Crystal; Space group; Case; Method; Remark; Result
NiSi; Pnma, No. 62; Si-site Na, rich limits set by the pure elements or spontaneous vacancies, ignoring other compounds; PBEsol on r²SCAN geometries; not checked against measurements; "E_sol(Na), Ni-rich, μ_Na = E_bulk(Na) 1.29 eV; E_sol(Na), Si-rich, μ_Na = E_bulk(Na) 2.47 eV"
transition state of the gas-phase protolysis CoCp2 + N2H4 → Co(NH2NH)Cp + CpH; -; doublet path; ωB97X-D3(BJ); -; "H···C separation in the nascent bond 1.21 Å; Mayer bond order between the bond-forming H and C atoms 0.68"
reaction SnH(CH=CH2)(g) + e⁻ → SnH(g) + C2H3⁻(g); -; -; r²SCAN-D4//ωB97X-D3(BJ); not checked against measurements; Eth (thermochemical, 0 K) 2.06 eV
InGaZnO4 in the amorphous phase; -; "In atom (neighbours O at 2.03, 2.16, 2.22 and 2.32 Å; H at 1.89 and 2.45 Å; nearest metal In at 3.13 Å; 1.89 Å from the defect) at an O vacancy holding two H (charge 0; as two H on metals; the missing O was bonded to 2 In and 1 Zn; nearest metals In at 2.0 Å, In at 2.4 Å, Zn at 3.2 Å, Ga at 3.3 Å and Ga at 3.6 Å)"; DFT (r2SCAN); "not checked against measurements; a learned potential made the glass; with the core hole its sign may differ"; "initial-state In 1s core-level binding energy shift relative to the In average in the defect-free film 0.27 eV; ΔEB(In 1s, initial state) with respect to the same site in the defect-free cell 0.51 eV"